Simulation summary

YGaTe2 (P-3m1) by r2SCAN+D4 → net magnetic moment 0.00 μB per atom
tetragonal TlLa₂MnS₅ (I4/mcm, #140) by DFT-r2SCAN → net magnetic moment 0.44 μB per atom
orthorhombic KLiF₂ (Pna2₁, #33) by DFT-r2SCAN → net magnetic moment 0.00 μB per atom
orthorhombic Hf₂SnO₆ (Pbcn, #60) by DFT-r2SCAN → net magnetic moment 0.00 μB per atom